Calculated properties

According to HSE, TaNb3B4 in Pm-3m has a computed VBM–CBM gap of 0.00 eV.
According to LDA, AgNbZr2(110) in P4/mmm (7.2 Å film) has a computed VBM–CBM gap of 0.00 eV.
According to PBEsol+DMFT, Mo2P in I4/mcm has a computed VBM–CBM gap of 0.00 eV.
At the HSE12 level, the (010) surface of SrHN in Pnma (7.8 Å film) shows a computed VBM–CBM gap of 2.50 eV.
According to GGA-PBEsol, SrCa2Zn2Ga2 in R-3m has a computed VBM–CBM gap of 0.00 eV.
At the HISS level, VMoTiO6 in P42nm shows a computed VBM–CBM gap of 0.00 eV.
At the GGA-PBEsol level, the (10-10) surface of NbCo in P63/mmc (4.3 Å film) shows a computed VBM–CBM gap of 0.00 eV.
At the GGA-PBEsol level, GaAgMgCa(110) in F-43m (4.9 Å film) shows a computed VBM–CBM gap of 0.00 eV.
According to HISS+SOC, a 2D form of Bi5SbS4Te5 in Cm (2 layers) has a computed VBM–CBM gap of 0.51 eV.
At the HSE12s level, pyrite-type SnN2(001) (7.6 Å film) shows a computed VBM–CBM gap of 1.02 eV.
According to GGA-PBEsol, GeSi2N4 in P21/m has a computed VBM–CBM gap of 3.65 eV.
According to HSE06+D3(BJ), a 2D form of HfSeTe in P21/m (1 layer) has a computed VBM–CBM gap of 0.52 eV.
According to r²SCAN, PdPtZrSc(110) in F-43m (9.3 Å film) has a computed VBM–CBM gap of 0.00 eV.
At the HSEsol+SOC level, a (11-20)-oriented slab of Cu2SrBaSi2 (about 8 Å thick) shows a computed VBM–CBM gap of 0.00 eV.
At the GGA-PBEsol level, InRuZr(010) in Cmcm (11.8 Å film) shows a computed VBM–CBM gap of 0.00 eV.
At the HISS level, Au6SrBa2 in P6/mmm shows a computed VBM–CBM gap of 0.00 eV.
According to HSE, RbAu3Si in R3m has a computed VBM–CBM gap of 0.29 eV.
At the HSE level, NbTiCN(110) in I41md (7.7 Å film) shows a computed VBM–CBM gap of 0.00 eV.
At the HSEsol level, AlIrZrMg(110) in F-43m (6.8 Å film) shows a computed VBM–CBM gap of 0.00 eV.
According to HSE, Cu4Pt7(010) in P-1 (9.2 Å film) has a computed VBM–CBM gap of 0.00 eV.
According to HSE, CsLiTeBr5Cl in P1 has a computed VBM–CBM gap of 3.41 eV.
At the PBEsol+DMFT level, TaVO4(010) in P21/c (4.7 Å film) shows a computed VBM–CBM gap of 1.29 eV.
According to LDA, W2Co3Pt4 in C2/m has a computed VBM–CBM gap of 0.00 eV.
At the LDA level, K4Ag2SbBi in Amm2 shows a computed VBM–CBM gap of 1.11 eV.